r2SCAN+rVV10 predicts that a shorted FeCAP made of (001)-oriented Pca21 Hf0.5Zr0.5O2 and Au(110) electrodes (film of 8 cation layers, cation-ordered alloy, lattice-matched fcc Au, sharp interfaces and one domain, cubic fluorite as the P = 0 reference, at the interface from which the polarization points into the film) (remark: not checked against measurements; the electrode is strained by up to 6.0%; an electrode reconstructed; the film reconstructed here) has a number of contacts per unit area between film O and electrode Au atoms of 7.6 per nm², a minimum O(film)–Au(electrode) interatomic distance d_min of 2.12 angstrom, an avg. contact length, film O to electrode Au of 2.21 angstrom, a number of contacts per unit area between film Zr and electrode Au atoms of 3.8 per nm², a minimum Zr(film)–Au(electrode) interatomic distance d_min of 3.20 angstrom and an avg. contact length, film Zr to electrode Au of 3.41 angstrom.